{"compound": "Fe12As5(12-32) surface", "space_group": "R32", "method": "r²SCAN+rVV10", "surface energy per unit area [J/m2]": 1.44}
{"compound": "Ta8Ru(310) surface", "space_group": "I4/mmm", "method": "r²SCAN+rVV10", "surface energy per unit area [J/m2]": 3.29}
{"compound": "ScSbTe(001) surface", "space_group": "Pnma", "method": "DFT (r2SCAN)", "surface energy per unit area [J/m2]": 0.46}
{"compound": "CuInSnSe4(001) surface", "space_group": "I-4", "method": "DFT (r2SCAN)", "surface energy per unit area [J/m2]": 0.48}
{"compound": "MnFeGa2(111) surface", "space_group": "I4/mmm", "method": "DFT (r2SCAN)", "surface energy per unit area [J/m2]": 1.46}
{"compound": "Nb4H3Se2S6", "space_group": "P63/mmc", "system": "(0001) surface", "method": "DFT (LDA)", "surface energy per unit area [J/m2]": 0.13}
{"compound": "Ti2Pt(331) surface", "space_group": "Fd-3m", "method": "DFT (r2SCAN)", "surface energy per unit area [J/m2]": 2.19}
{"compound": "TiP-type HfAs(10-12) surface", "space_group": "P6_3/mmc", "method": "DFT (r2SCAN)", "surface energy per unit area [J/m2]": 1.41}